DFT results

ordered Cd0.8Zn0.2S (R3m) by HSE06 hybrid DFT => mean atomic volume 24.4 A^3/atom
zinc silicate (Pbca), C in an interstitial position by r2SCAN, against HSE06's band edges => donor level below the CBM 1.90 eV, acceptor level position above E_v 3.95 eV, ionisation energy of the defect's deepest level with respect to the closer band edge 1.90 eV
titanium aluminum carbide 312 MAX phase by r2SCAN meta-GGA => density 4.25 g/cm^3, energy above the convex hull of competing phases -9 meV per atom, cohesive energy of the solid 6.36 eV atom⁻¹, density of states at the Fermi level 0.28 per eV per atom [observed: density = 4.25 g/cm³ (hexagonal)]
Mg2CdTeSe2 (Cmc21) by the study of doping limits (r2SCAN+rVV10, against HSE06's band edges) => n-type doping limit below the CBM -0.08 eV, p-type Fermi-level pinning energy above the valence-band maximum 0.13 eV